Computed values

According to HSEsol+SOC, TaPt₂Ni(100) (Pmmn) (film thickness 8.8 Å) has a density of states within about 0.2 eV of the Fermi level of 0.452 states/eV per atom.
At the HISS level, a slab cut parallel to the (001) plane of Hf₂Pd₂Au (slab thickness of about 10 Å, surface indexed in the ordered cell) shows a density of states within about 0.2 eV of the Fermi level of 0.410 states/eV per atom.
According to HSE06, the (11-20) surface of TiTaAlN (P-6m2) (7.5 Å film) has a density of states within about 0.2 eV of the Fermi level of 0.449 states/eV per atom.
At the r2SCAN level, a slab cut parallel to the (112̄0) plane of Fe₆Co (slab thickness ca. 10 Å, Miller indices {321} in the underlying cubic lattice, Mn substitution at the outermost Fe positions) shows a density of states within about 0.2 eV of the Fermi level of 0.557 states/eV per atom, a spin polarisation near the Fermi level of -50.38 % and a largest spin moment on one atom of 3.822 μB.